Computed values

| formula | symmetry | system | theory | remark | result |
|---|---|---|---|---|---|
| monoclinic hafnia | P2₁/c | Pᵢ, in the energetically most favorable arrangement on its migration route | DFT-PBEsol | not checked against measurements | relaxation volume (charge -1, Fermi level at the valence band top) 9.3 Å³; relaxation volume (charge -1, Fermi level at the conduction band bottom) 7.8 Å³ |
| 4H-SiC | P63mc | Al on Si's site next to interstitial H, in its lowest form at each charge | DD-r²SCAN | not checked against measurements | relaxation volume (charge 0) 6.5 Å³; slope of the formation energy with tensile biaxial strain in the (001) plane (charge 0) -164 meV/%; slope of the formation energy with tensile strain under uniaxial stress along [100] (charge 0, minimum over orientations) -73 meV/%; slope of the formation energy with tensile strain under uniaxial stress along [100] (charge 0, maximum over orientations) -62 meV/% |
| gallium nitride | - | Cr_Ga, global-minimum configuration found for each charge state | DFT-r2SCAN | not checked against measurements | relaxation volume (charge 0) 1.2 Å³; slope of the formation energy with tensile biaxial strain in the (001) plane (charge 0) -61 meV/%; slope of the formation energy with tensile strain under uniaxial stress along [100] (charge 0, minimum over orientations) -53 meV/%; slope of the formation energy with tensile strain under uniaxial stress along [100] (charge 0, maximum over orientations) -4 meV/% |
| anatase (titanium dioxide) | - | Si_Ti-Vac_Ti associate, in the energetically most favorable arrangement on its migration route | DFT-HSE06 | a rival form or path lies close; not checked against measurements | relaxation volume (charge -4, Fermi level at the valence band top) -2.4 Å³; relaxation volume (charge -4, Fermi level at the conduction band bottom) -1.5 Å³ |